4 ML MoS2 film with an AbA-CaC-AbA-BcB stacking pattern, stacking order: bottom → top, anions: uppercase; r²SCAN+rVV10; interlayer distance between the facing atomic planes of layers 1 and 2 from the bottom 3.103 angstrom; interlayer distance between the facing atomic planes of layers 2 and 3 from the bottom 3.096 angstrom; interlayer distance between the facing atomic planes of layers 3 and 4 from the bottom 3.103 angstrom
5-layer stack of WSe2 in AbA CaC AbA BcB CbC stacking, stacking order: bottom → top, anions: uppercase; r²SCAN+rVV10; interlayer distance between the facing atomic planes of layers 1 and 2 from the bottom 3.280 angstrom; interlayer distance between the facing atomic planes of layers 2 and 3 from the bottom 3.272 angstrom; interlayer distance between the facing atomic planes of layers 3 and 4 from the bottom 3.271 angstrom; interlayer distance between the facing atomic planes of layers 4 and 5 from the bottom 3.265 angstrom
5-layer stack of BN in Ab Bc Ab Ca Ab stacking, stacking order: bottom → top, anions: uppercase; rev-vdW-DF2 (remark: not checked against measurements); interlayer distance between the facing atomic planes of layers 1 and 2 from the bottom 3.272 angstrom; interlayer distance between the facing atomic planes of layers 2 and 3 from the bottom 3.261 angstrom; interlayer distance between the facing atomic planes of layers 3 and 4 from the bottom 3.259 angstrom; interlayer distance between the facing atomic planes of layers 4 and 5 from the bottom 3.269 angstrom
5-layer stack of WS2 in AbA BcB AbA BcB CaC stacking, stacking order: bottom → top, anions: uppercase; rev-vdW-DF2 (remark: not checked against measurements); interlayer distance between the facing atomic planes of layers 1 and 2 from the bottom 3.051 angstrom; interlayer distance between the facing atomic planes of layers 2 and 3 from the bottom 3.050 angstrom; interlayer distance between the facing atomic planes of layers 3 and 4 from the bottom 3.050 angstrom; interlayer distance between the facing atomic planes of layers 4 and 5 from the bottom 3.051 angstrom